First-principles data

formula & system & functional & remark & trap energy E_T − E_V for the +1/0 transition, with respect to the a-Si3N4 valence band [eV] \\
\hline
interstitial Cl atom in the vicinity of the SiO2/Si3N4 interface & 2.5 Å deep in the amorphous SiO2 measured from interface #2, number of bonds: 1 to N for charge +1 e, 1 to Si for charge -1 e & r2SCAN & one site in one model; one charge is only metastable; its depth differs with its charge; the same calculation in HSE06 missed its lab check & -0.42 \\